First-principles data

gaseous RhF4⁻, triplet, anion of: rhodium tetrafluoride by ωB97X-D3(BJ) => Hirshfeld charge q(Rh) 0.55 e, q_Hirshfeld per F atom -0.39 e, Rh Hirshfeld spin population 1.65, Hirshfeld atomic spin population of each F 0.09
gaseous RhCp(CO)(NMe3)⁻, doublet, anion of: carbonyl(cyclopentadienyl)(trimethylamine)rhodium by ωB97X-D3(BJ) => Hirshfeld charge q(Rh) 0.08 e, Hirshfeld charge on the Cp ligand -0.65 e, Hirshfeld charge of the carbonyl ligand -0.42 e, Hirshfeld charge on the trimethylamine ligand -0.01 e, Rh Hirshfeld spin population 0.80, Hirshfeld ρ_spin(Cp) 0.11
gaseous RhCp(NCMe)⁺, doublet, cation of: (acetonitrile)(cyclopentadienyl)rhodium by ωB97X-D3(BJ) => Hirshfeld charge q(Rh) 0.47 e, Hirshfeld charge on the Cp ligand 0.27 e, Hirshfeld charge on the acetonitrile ligand 0.26 e, Rh Hirshfeld spin population 0.70, Hirshfeld ρ_spin(Cp) 0.26, Hirshfeld spin population on the acetonitrile ligand 0.04
gaseous RhOCl⁺, doublet, cation of: chlorooxorhodium by ωB97X-D3(BJ) (remark: a ground state's spin is unsure) => Hirshfeld charge q(Rh) 1.00 e, Hirshfeld charge q(O) -0.03 e, Hirshfeld charge q(Cl) 0.03 e, Rh Hirshfeld spin population 0.38, O Hirshfeld spin population 0.67, Cl Hirshfeld spin population -0.04
gaseous Rh(CO)(PH3), name: carbonyl(phosphine)rhodium by ωB97X-D3(BJ) => Hirshfeld charge q(Rh) -0.04 e, Hirshfeld charge of the carbonyl ligand -0.10 e, Hirshfeld charge of the phosphine ligand 0.13 e, Rh Hirshfeld spin population 1.02, spin population (Hirshfeld) of coordinated CO -0.02, Hirshfeld spin population on the PH₃ ligand 0.00
gaseous Rh(SiH3)(CO)3⁻, doublet, anion of: tricarbonyl(silyl)rhodium by ωB97X-D3(BJ) => Hirshfeld charge q(Rh) 0.02 e, total charge of the silyl moiety in the Hirshfeld scheme -0.28 e, stockholder (Hirshfeld) charge on each carbon monoxide ligand -0.25 e, Rh Hirshfeld spin population 0.40, Hirshfeld spin population on the SiH₃ ligand 0.17, Hirshfeld spin density on each carbonyl ligand 0.14
gaseous RhOI⁺, quartet, cation of: iodooxorhodium by ωB97X-D3(BJ) (remark: a ground state's spin is unsure) => Hirshfeld charge q(Rh) 0.71 e, Hirshfeld charge q(O) -0.10 e, Hirshfeld charge q(I) 0.40 e, Rh Hirshfeld spin population 1.30, O Hirshfeld spin population 0.90, I Hirshfeld spin population 0.80
gaseous Rh(acac)(C2H4), name: (acetylacetonato)(ethylene)rhodium by ωB97X-D3(BJ) => Hirshfeld charge q(Rh) 0.33 e, net charge on the acac moiety from Hirshfeld population analysis -0.21 e, net Hirshfeld charge on the ethylene ligand -0.12 e
gaseous Rh(OH)⁺, quartet, cation of: hydroxorhodium by ωB97X-D3(BJ) (remark: a ground state's spin is unsure) => Hirshfeld charge q(Rh) 0.98 e, Hirshfeld partial charge of the OH fragment 0.02 e, Rh Hirshfeld spin population 2.42, sum of Hirshfeld spin populations on O and H of the hydroxo ligand 0.58
gaseous RhMe(CO)2⁺, doublet, cation of: dicarbonyl(methyl)rhodium by ωB97X-D3(BJ) => Hirshfeld charge q(Rh) 0.56 e, Hirshfeld fragment charge of the CH3 ligand 0.06 e, stockholder (Hirshfeld) charge on each carbon monoxide ligand 0.19 e, Rh Hirshfeld spin population 0.97, methyl Hirshfeld spin population -0.01, Hirshfeld spin density on each carbonyl ligand 0.01
gaseous Rh(iPr-amd)(CO)2⁻, doublet, anion of: dicarbonyl(N,N'-diisopropylacetamidinato)rhodium by ωB97X-D3(BJ) => Hirshfeld charge q(Rh) 0.14 e, Hirshfeld charge on the N,N'-diisopropylacetamidinato ligand -0.54 e, stockholder (Hirshfeld) charge on each carbon monoxide ligand -0.30 e, Rh Hirshfeld spin population 0.42, Hirshfeld spin population on the N,N'-diisopropylacetamidinato ligand 0.14, Hirshfeld spin density on each carbonyl ligand 0.22
gaseous Rh(hfac)(cod)⁺, doublet, cation of: (1,5-cyclooctadiene)(hexafluoroacetylacetonato)rhodium by ωB97X-D3(BJ) => Hirshfeld charge q(Rh) 0.60 e, Hirshfeld charge on the hexafluoroacetylacetonato ligand -0.13 e, Hirshfeld charge on the 1,5-cyclooctadiene ligand 0.53 e, Rh Hirshfeld spin population 0.95, Hirshfeld spin population on the hexafluoroacetylacetonato ligand 0.03, Hirshfeld spin population on the 1,5-cyclooctadiene ligand 0.02
gaseous RhF2, name: rhodium difluoride by ωB97X-D3(BJ) => Hirshfeld charge q(Rh) 0.62 e, q_Hirshfeld per F atom -0.31 e, Rh Hirshfeld spin population 2.50, Hirshfeld atomic spin population of each F 0.25
gaseous Rh(allyl), name: (allyl)rhodium by ωB97X-D3(BJ) => Hirshfeld charge q(Rh) 0.22 e, Hirshfeld fragment charge q(allyl) -0.22 e
gaseous RhI3⁺, doublet, rearranged, cation of: rhodium triiodide by ωB97X-D3(BJ) (remark: a ground state's spin is unsure) => Hirshfeld charge q(Rh) 0.35 e, minimum Hirshfeld atomic charge q(I) 0.15 e, maximum Hirshfeld atomic charge q_max(I) 0.35 e, Rh Hirshfeld spin population 1.04, lowest integrated spin density on a single I atom (Hirshfeld partitioning) -0.02, maximum Hirshfeld spin population on a single I atom -0.01
gaseous Rh(hfac)(cod)⁻, doublet, anion of: (1,5-cyclooctadiene)(hexafluoroacetylacetonato)rhodium by ωB97X-D3(BJ) => Hirshfeld charge q(Rh) 0.45 e, Hirshfeld charge on the hexafluoroacetylacetonato ligand -1.1 e, Hirshfeld charge on the 1,5-cyclooctadiene ligand -0.34 e, Rh Hirshfeld spin population 0.01, Hirshfeld spin population on the hexafluoroacetylacetonato ligand 0.98, Hirshfeld spin population on the 1,5-cyclooctadiene ligand 0.01
gaseous Rh(NMe2)2⁺, singlet, cation of: bis(dimethylamido)rhodium by ωB97X-D3(BJ) (remark: a ground state's spin is unsure) => Hirshfeld charge q(Rh) 0.53 e, sum of Hirshfeld atomic charges within each NMe2 ligand 0.23 e
gaseous Rh(OH), name: hydroxorhodium by ωB97X-D3(BJ) => Hirshfeld charge q(Rh) 0.29 e, Hirshfeld partial charge of the OH fragment -0.29 e, Rh Hirshfeld spin population 1.80, sum of Hirshfeld spin populations on O and H of the hydroxo ligand 0.20